First-principles data

## HfNi2Si2 in I4/mmm
HISS results
density of states within about 0.4 eV of the Fermi energy: 0.300 states/eV per atom

## Zr3Ga5 in Cmcm, Li substituting for Ga (site 1 of 3), 1 in 20
r²SCAN results
cell parameter a: 8.822 Å
lattice parameter b: 7.084 Å
c: 9.066 Å
mean distance between the dopant and its 11 nearest neighbours: 2.834 Å
relative change in mean atomic volume: -0.164 %

## Al4HfTi2(1 0 1) in I4/mmm, tetragonal, 4.1 Å slab
HSE06 results
calculated band gap: 0.0 eV

## MnO6Sr2Zr in Fm-3m, cubic
r²SCAN results
remark: not the ground state
max. atomic spin moment ms: 2.594 Bohr magnetons

## W2STe3 in P-3m1, Ta substituting for W (next to 6 Te), 1 in 12
LDA results
remark: doubtful
cell spin magnetic moment: 0.001 Bohr magnetons
max. atomic spin moment ms: 0.000 Bohr magnetons

## CsLiFeS2 in Cmme, Br substituting for S, 1 in 12
r²SCAN results
cell parameter a: 5.769 Å
lattice parameter b: 14.06 Å
c: 5.894 Å
mean distance between the dopant and its 4 nearest neighbours: 2.744 Å
relative change in mean atomic volume: 2.300 %

## Ti3Pd3Ge2Si in P-62m, (10-10) surface, 22.6 Å film
SevenNet-l3i5 (machine-learned potential) results
surface energy: 1.6 J m-2

## Ir10CoAu in C2/m
OFR2 results
volume per atom: 14 Å3/atom

## CuHgIS in Pna21, orthorhombic, neutral S self-interstitial (S_i), 32-atom supercell, elemental reference states
r²SCAN results
formation enthalpy: 1.1 eV

## AsFe2PSe2 in P21, monoclinic
TASK results
calculated band gap: 0.6 eV

## YbAu3 in Pmmn, (100) surface, 4.9 Å film
HSE06 results
remark: doubtful
work function φ: 4.3 eV

## Ba4PdZn3 in Pmm2, orthorhombic, neutral Zn monovacancy (VZn) (site 2 of 3), 32-atom supercell, elemental reference states
PBEsol results
formation enthalpy: 0.6 eV